Computed values

We ran r2SCAN+rVV10 on F-43m ZnTe(110) on R-3m Tl2O(0001) and found that its separation work is 0.223 J m⁻², its shortest distance across the interface is 3.83 angstrom and its interface dipole is -0.0152 eV. When Ti2AlN(0001) [P63/mmc] deposited on GaTe(20-1) [C2/m] is calculated with r2SCAN+rVV10 (remark: this method failed a lab check: work of separation), the separation work is 2.13 J m⁻². When KBr(110) [Fm-3m] deposited on Zn2SnO4(001) [Imma] [spinel (100)] is calculated with r2SCAN+rVV10, the separation work is 0.509 J m⁻², the shortest distance across the interface is 2.43 angstrom and the interface dipole is -1.37 eV. We ran r2SCAN+rVV10 on K2Te(111) [Fm-3m] deposited on GaN(11-20) [P63mc] and found that its separation work is 0.373 J m⁻², its shortest distance across the interface is 2.79 angstrom and its interface dipole is -1.87 eV. When I41/amd MoB(001) on Fm-3m Cu(111), fit 2 is calculated with r2SCAN+rVV10, the separation work is 4.03 J m⁻², the shortest distance across the interface is 2.10 angstrom and the contact potential difference V_CPD is -0.254 eV. We ran r2SCAN+rVV10 on Im-3m Ta(100) on Fm-3m TbN(100) (remark: this method failed a lab check: work of separation) and found that its separation work is 2.09 J m⁻². We ran r2SCAN+rVV10 on InP(100) [F-43m] deposited on ZnP2(001) [P43212] and found that its separation work is 1.10 J m⁻², its shortest distance across the interface is 2.18 angstrom and its interface dipole is 0.656 eV. We ran r2SCAN+rVV10 on R3m MoS2(0001) on P4/nmm ThOS(001) and found that its separation work is 0.307 J m⁻², its shortest distance across the interface is 3.39 angstrom and its interface dipole is 0.0473 eV. When P4/nmm PrSF(001) on I4/mmm Ca2ZnN2(001) is calculated with r2SCAN+rVV10, the separation work is 0.634 J m⁻², the shortest distance across the interface is 3.07 angstrom and the interface dipole is 2.13 eV. We ran r2SCAN+rVV10 on Ga2O3(01-12) [R-3c] deposited on NaCl(110) [Fm-3m] and found that its separation work is 0.664 J m⁻², its shortest distance across the interface is 2.16 angstrom and its interface dipole is 0.883 eV. When HfGeO4(001) [I41/a] deposited on BeSiN2(010) [Pna21] is calculated with r2SCAN+rVV10, the separation work is 3.06 J m⁻², the shortest distance across the interface is 1.61 angstrom and the interface dipole is 0.564 eV. When In(101) [I4/mmm] deposited on BeAl2O4(101) [Pnma], coincidence cell 2 is calculated with r2SCAN+rVV10 (remark: this method failed a lab check: work of separation), the separation work is 0.718 J m⁻². We ran r2SCAN+rVV10 on Y2SiO5(20-1) [C2/c] deposited on CuBS2(110) [I-42d] and found that its separation work is 0.793 J m⁻², its shortest distance across the interface is 1.39 angstrom and its interface dipole is -0.834 eV. When Pb(110) [Fm-3m] deposited on Al5C3N(0001) [P63/mmc] is calculated with r2SCAN+rVV10 (remark: this method failed a lab check: work of separation), the separation work is 0.475 J m⁻². We ran r2SCAN+rVV10 on BL TiCl3 (SG #151) and found that its interfacial work of separation is 0.186 J m⁻², its ks is 9.57 GPa/nm and its z_min(upper-layer nuclei) − z_max(lower-layer nuclei) is 3.07 angstrom. When InN(0001)A [P63mc] deposited on CaCrO4(100) [I41/amd] is calculated with r2SCAN+rVV10, the separation work is 0.976 J m⁻² and the shortest distance across the interface is 1.39 angstrom. When PdSe(001) [P42/mbc] deposited on Cu2ZnGeTe4(001) [I-4] is calculated with r2SCAN+rVV10, the separation work is 0.969 J m⁻² and the shortest distance across the interface is 2.42 angstrom. When MnPt(001) [P4/mmm] deposited on Rb2P3(011) [Fmmm] is calculated with r2SCAN+rVV10 (remark: this method failed a lab check: work of separation), the separation work is 1.67 J m⁻². We ran r2SCAN+rVV10 on Bi2Al4O9(010) [Pbam] deposited on GaAs(110) [F-43m] and found that its separation work is 0.449 J m⁻², its shortest distance across the interface is 1.92 angstrom and its interface dipole is -1.27 eV. When PbS(110) [Fm-3m] deposited on RbErS2(10-14) [R-3m] is calculated with r2SCAN+rVV10, the separation work is 0.491 J m⁻², the shortest distance across the interface is 2.87 angstrom and the interface dipole is 0.524 eV. We ran r2SCAN+rVV10 on AuSn(10-10) [P63/mmc] deposited on PtTe(0001) [R-3m] and found that its separation work is 0.677 J m⁻², its shortest distance across the interface is 2.91 angstrom and its contact potential difference V_CPD is -0.402 eV. When Pb(111) [Fm-3m] deposited on FeAl3Si2(001) [Pbcn] is calculated with r2SCAN+rVV10, the separation work is 1.60 J m⁻², the shortest distance across the interface is 2.85 angstrom and the contact potential difference V_CPD is -1.05 eV. When P21/c HfO2(111) on Pnma YCuS2(100) is calculated with r2SCAN+rVV10, the separation work is 1.05 J m⁻², the shortest distance across the interface is 2.25 angstrom and the interface dipole is -0.703 eV. We ran r2SCAN+rVV10 on Ir(110) [Fm-3m] deposited on Co2B(101) [I4/mcm] and found that its separation work is 5.54 J m⁻², its shortest distance across the interface is 2.06 angstrom and its contact potential difference V_CPD is 0.491 eV.